Computed values

At the r2SCAN meta-GGA level, tetragonal Ta₄Au (space group I4/m) (+2% biaxial strain in the (110) plane, other dimensions held) shows a mean nearest-neighbor separation of 2.859 Å, a d_min(Au–first shell) of 2.924 Å and a maximum first-shell Au–neighbour separation r_max of 3.561 Å.
At the r²SCAN+D3(BJ) level, orthorhombic Y₂SeO₅ (space group Aem2) (on the lattice of Bi2SeO5) shows a mean nearest-neighbor separation of 1.936 Å and a mean first-shell distance at the Y site of 2.206 Å.
According to r2SCAN meta-GGA, SiGe (space group P4322) (+2.4% uniaxial strain along [001], other dimensions held) has a mean nearest-neighbor separation of 2.404 Å, a d_min(Ge–first shell) of 2.421 Å and a maximum first-shell Ge–neighbour separation r_max of 2.458 Å.
At the r2SCAN meta-GGA level, hexagonal Cr₃N (space group P6₃22) (-4.5% biaxial strain in the (0001) plane, other dimensions held) shows a mean nearest-neighbor separation of 1.854 Å, a d_min(Cr–first shell) of 1.854 Å and a maximum first-shell Cr–neighbour separation r_max of 1.854 Å.